Calculated properties

DFT (r2SCAN) gives Ca$_\text{La}$ in LaAlB$_{2}$O$_{6}$ in R$\bar{3}$ (1 in every 4 substituted) a computed maximum gap around the Fermi energy of 5.215 eV and a computed electronic gap between occupied and empty levels of 0.000 eV.
DFT (PBEsol) gives Sc$_{6}$Ru$_{4}$Ir in Imm2 an electronic density of states near the Fermi level (within about 0.4 eV) of 0.637 states/eV per atom, a Voigt–Reuss–Hill shear modulus of 44.31 GPa, a modulus of elasticity (Hill average) of 119.6 GPa, a frequency of the highest optical mode at Γ in the computed cell of 291.6 cm^-1, a formation energy referenced to the Immm phases of Sc$_{6}$Ir$_{5}$ and Sc$_{6}$Ru$_{5}$ of -0.734 meV atom⁻¹ and a Poisson's ratio (Hill) of 0.350.
DFT-LDA predicts that a Cd$_{2}$ZnSeTe$_{2}$(010) slab in Cm (6.6 Å slab) has a computed band gap of 1.6 eV.
r²SCAN+SOC gives V$_\text{Ti}$ (q = 0) (next to 4 Co, 4 Ru, 1 Ta and 5 Ti) in Ti$_{3}$Ta$_{2}$Ru$_{4}$Co in P4mm (40-atom supercell) an electronic density of states near the Fermi level (within about 0.4 eV) of 0.710 states/eV per atom.
DFT (r2SCAN) predicts that Mg$_{2}$CdZn$_{2}$O$_{5}$ in C2 has an a-axis length of 10.38 Å, a unit cell dimension b of 4.666 Å and a c lattice constant of 7.340 Å.
rev-vdW-DF2 gives a NaRhS$_{2}$(11$\bar{2}$0) slab in P$\bar{3}$m1 (10.8 Å slab) (remark: doubtful: it includes the strain energy of another functional's geometry) a surface energy σ of 1.2 J m⁻².
DFT (PBEsol) gives a GdBiO$_{4}$(001) slab in P2$_{1}$/c (3.9 Å slab) a surface energy σ of 1.0 J m⁻².
hybrid DFT (HSE06) gives Ag$_{2}$In$_{2}$STe$_{3}$ in C2 a cell volume per atom of 32 Å3/atom.
hybrid DFT (HSE06) predicts that a ScGaN$_{2}$(010) slab in C2/m (4.6 Å slab) (remark: doubtful: the cell's symmetry or starting geometry may have kept it from a lower structure) has a computed band gap of 0.4 eV.
DFT (PBEsol) predicts that a SrMgPd$_{2}$Ga(100) slab in I$\bar{4}$m2 (4.2 Å slab) has a surface energy σ of 0.9 J m⁻².
BEEF-vdW gives the (001) surface of SrCaInN in Cmcm (7.4 Å film) (remark: doubtful: it includes the strain energy of another functional's geometry) a surface energy σ of 0.6 J m⁻².
WC gives an Au$_{2}$Cu(010) slab in Pnma (8.0 Å slab) (remark: doubtful: it includes the strain energy of another functional's geometry) a surface energy σ of 1.6 J m⁻².
DFT (r2SCAN) predicts that a VRh$_{4}$Pt$_{4}$(110) slab in I4/mmm (17.3 Å slab) has an average nearest-neighbor distance of 2.617 Å, a height difference between the highest and lowest nuclei in the film of 15.24 Å and a minimum distance between any two atoms of 2.580 Å.
TASK gives a sheet of TaVMo2O11 in R3m (2 layers) (remark: doubtful) a VBM depth below vacuum of 9.3 eV.
PET-OMat-S (machine-learned potential) predicts that YAu$_{3}$ in Pmmn has a bulk modulus of 101 GPa.
MACE-MPA-0 (machine-learned potential) predicts that Sc$_{4}$InGeC$_{2}$ in P$\bar{6}$m2 has a frequency of the lowest Γ-point optical mode (negative values denote imaginary frequencies) of 51.23 cm^-1.